Calculated properties

P impurity in the Σ27 (115)/[11̄0] symmetrical tilt grain boundary of fcc Cu, replacing Cu at the most compressed boundary site, coverage of one solute atom per 1.00 nm² | DFT (r2SCAN) (remark: this method missed its lab check) | segregation energy ΔE_seg from a bulk Cu substitutional site (negative if bound) -0.16 eV
HCOOH* → CHOH* + O* on EtCp-precovered Rh(211) (1.7 EtCp/nm²), simulation cell of 1.78 nm² in the surface plane | harmonic transition-state theory on RPBE//rev-vdW-DF2 (remark: any barrier to entering the layer is left out) | log10 of the reactive sticking coefficient at 300 °C, neglecting site blocking by the layer -12.1
rutile-type TiO₂ with 4 substitutional V and 1 vacancy, both on the Ti sublattice, per 16 formula units, minimum-energy configuration among those tried, relaxed to σ = 0, SG C2, ideal rutile axes a ≤ b, one domain, 0 K, constant strain | DFT (PBEsol) (remark: the same calculation in r2SCAN+rVV10 missed its lab check; a very soft mode makes the permittivity uncertain along one axis; functionals disagree on how polar it is; the cell is polar, so this may be a frozen ferroelectric's response; undoped rutile TiO2 comes out much too soft) | mean static dielectric constant ε0 264 | static κ along the a axis 292 | static εr along b 292 | c-axis static dielectric constant 208
one additional C atom incorporated in an amorphous W₃₆Si₁₄N₅₀ matrix, in one cell, at the highest saddle of the easiest endless path, with nearby atoms N 1.96, W 1.97, W 2.09, W 2.13 Å away | DFT (r2SCAN) (remark: a learned potential made the glass) | imaginary frequency of C with host atoms frozen, lowest of three modes 236 cm^-1 | vibrational wavenumber of C in the frozen host (intermediate of three modes) 500 cm^-1 | C vibrational frequency (frozen host, highest of three modes) 782 cm^-1
the reaction Ir(acac)3* → Ir(acac)2* + acac* on Ir(111) precovered with 3.7 CH3 per nm², 1.61 nm² cell, acac: acetylacetonate | harmonic transition-state theory on rev-vdW-DF2 (remark: this method missed its lab check on clean surfaces' barriers; DFT didn't follow the whole path; may be too fast, as any rise to the separated fragments isn't counted) | decadic logarithm of the forward rate coefficient in s⁻¹ at 200 °C -1.9 | decadic logarithm of the forward rate coefficient in s⁻¹ at 300 °C 0.8 | decadic logarithm of the forward rate coefficient in s⁻¹ at 400 °C 2.7
reaction Zr(CH3)CpCl2* → ZrCpCl2* + CH3* on Al-terminated D023-ZrAl3(110) | RPBE//rev-vdW-DF2 | transition-state energy relative to the adsorbed reactant 0.00 eV
bulk Al2O3 in R-3c, etch reaction 1/2 Al2O3(s) + 3 HCl(g) + DME(g) → AlCl3(DME)(g) + 1.5 H2O(g) (DME = 1,2-dimethoxyethane) | rev-vdW-DF2//r²SCAN+rVV10 (remark: only r2SCAN+rVV10 has a lab check's verdict) | overall ΔE per removed atom 0.06 eV
rutile SnO₂ in P4₂/mnm, point defect S_O, total magnetization (μB): 0 for q = +6, 1 for q = +5, metastable minimum for q = +5 | DD-r²SCAN (remark: it has rearranged away from the named sites; one charge is never the lowest (negative U); the same atoms are lower as another defect; an unsure charge correction; one vibration describes it poorly; such values missed their lab check) | mean number of phonons emitted (Huang–Rhys factor) on relaxing in charge state +6 from the charge +5 geometry 48 | effective phonon energy ħΩ in charge state +6, along the +6/+5 configuration coordinate 60 meV | effective phonon energy ħΩ in charge state +5, along the +6/+5 configuration coordinate 25 meV
isolated slab with 6 metal-atom layers built from bulk antipolar Pbca HfO₂ in the (010) orientation, Miller indices referred to a 10.0 × 5.2 × 5.0 Å cell, clean surface | r²SCAN+rVV10 (remark: not checked against measurements; it may have no barrier to the lower form; only metastable) | surface energy per unit area (mean of both faces) 2.23 J/m^2 | E − E(bulk monoclinic P21/c) 606.9 meV per cation | E − E_min (E_min: lowest energy found for this film) 19 meV per cation | abs(E_vac(top face) − E_vac(bottom face)) 0.00 eV
In₂O₃ in the amorphous phase, In atom (bonded to 5 O; 2.66 Å from the defect) at interstitial H (charge +1; as a hydroxyl; nearest metals In at 2.6 Å, In at 2.6 Å, In at 2.6 Å, In at 2.7 Å and In at 2.8 Å) | HSE06 on r²SCAN geometries (remark: such values missed their lab check, which had only other elements; a learned potential made the glass; the sign means little, as η is near 1) | QCC C_Q for In-115 233 MHz
HfSiO4 in I41/amd, F on O's site next to N on O's site, charge -1, spin 1/2, about Cs symmetry, nucleus: F with 2 Hf at 2.04 to 2.29 Å, part of the defect, 2.57 Å from the atom with the most spin | hybrid DFT (HSE06) (remark: this charge is never the stable one; in a test radical the isotropic part was over 25% off the all-electron value) | principal value of A(¹⁹F) with the smallest magnitude -1.89 MHz | principal fluorine-19 hyperfine coupling of intermediate magnitude -4.57 MHz | largest-magnitude principal value of the ¹⁹F hyperfine tensor -5.40 MHz | AFC^core(¹⁹F) 0.06 MHz
α-cristobalite SiO2(101) with 4.9 single silanols per nm², reaction O-Ni(iPr-amd)* + H2S → O-Ni(SH)* + HiPr-amd (co-reactant's ligand exchange; following O-H* + Ni(iPr-amd)2 → O-Ni(iPr-amd)* + HiPr-amd; the grafted Ni is bonded to one O and one OH of the surface; iPr-amd = N,N'-diisopropylacetamidinato), 1.63 nm² cell | r²SCAN+rVV10 (remark: the reference surface isn't in its lowest form; the reference surface relaxed to a lower form) | TS distance between the Ni and S atoms that become bonded 2.19 Å | TS distance between the H and O atoms that become bonded 1.09 Å | TS distance between the H and N atoms that become bonded 1.54 Å | R(S-H) in the transition-state geometry, bond broken 1.80 Å | R(O-H) in the transition-state geometry, bond broken 1.09 Å | transition-state interatomic distance of the Ni–N bond broken in the reaction, smaller of two values 1.90 Å